Compound	Symmetry	Case	Theory	Remark	Mean electron effective mass [m_e]	experimental value
cubic SZn	-	-3% biaxial strain in the (001) plane	DFT (PBEsol)	-	0.17	unstrained SZn (zincblende, F-43m): electron mass = 0.34 m_e (average mass at zone centre)
2H-SnS2	P-3m1	+2% biaxial strain in the (0001) plane	PBE+D3(BJ)	-	0.39	-
rock salt MgSe	Fm-3m, No. 225	-	DFT (PBE)	-	0.28	-
GeSiC2	P-6m2	-	PBE+D3(BJ)	-	0.39	-
AlN	-	-0.75% biaxial strain in the (0001) plane	DFT (PBEsol)	-	0.30	-
CaF2	Fm-3m, No. 225	-1% biaxial strain in the (111) plane	GLLB-SC	-	0.62	-
antifluorite Rb2S	Fm-3m	+1.6% biaxial strain in the (001) plane	PBE+D3(BJ)	-	0.34	-
macedonite (O3PbTi)	-	-	DFT (r2SCAN)	doubtful	0.92	-
zinc-blende GaSb	F-43m	at 2 GPa	WC	doubtful: the gap is so narrow that the bands may be inverted	0.01	GaSb (cubic, F-43m) at ambient pressure: electron mass = 0.041 m_e
antifluorite Rb2Se	-	-	PBEsol+SOC	-	0.31	-
O3-CoNaO2	-	-0.5% biaxial strain in the (0001) plane	LDA (VWN)	-	1.07	-
Al2As2InP	I-4m2, No. 119	+1.5% biaxial strain in the (001) plane, other dimensions held	DFT (PBEsol)	-	0.09	-
Al2N3Sc	I-4m2, No. 119	on the lattice of GaAl2N3	DFT (r2SCAN)	-	0.48	-
rock-salt LiCl	Fm-3m	-	optB88-vdW	-	0.41	-
AlB2N3	I-4m2	+1% biaxial strain in the (100) plane, other dimensions held	DFT (PBEsol)	-	0.43	-
NaNbS2	P63/mmc, No. 194	-0.5% uniaxial strain along [0001]	optB88-vdW	-	0.57	-